Computed values

When Ag10Te [Cmcm] is calculated with r2SCAN+rVV10, the shear modulus G is 24 GPa and the modulus of elasticity is 67 GPa.
When Mg9S2Se5Te2 [Pmn2_1] is calculated with r²SCAN, the enthalpy of formation is -1.4 eV atom⁻¹.
When chalcopyrite BeP2Sn is calculated with HSE06, the volume per atom is 20 Å^3/atom.
When α-cristobalite SiO2 [P41212] is calculated with r²SCAN, the enthalpy of formation is -3.0 eV atom⁻¹. When SiO2 (P41212) is measured, the formation enthalpy is -906 kJ/mol (α-cristobalite, 298 K).
When ordered K0.5Li0.5NbO2 [P-3m1] is calculated with r²SCAN, the bulk modulus B is 159 GPa.
We ran r2SCAN+rVV10 on InS3Sb2Se3 [P-31m] and found that its shear modulus G is 16 GPa and its modulus of elasticity is 40 GPa.
When Au3WSbTe3 [R3m] is calculated with r2SCAN+rVV10, the ρ is 9.17 g cm⁻³ and the cohesive energy is 3.68 eV atom⁻¹.
We ran r2SCAN+rVV10 on AlMg3PSb2 [C222_1] and found that its enthalpy of formation is -0.4 eV atom⁻¹.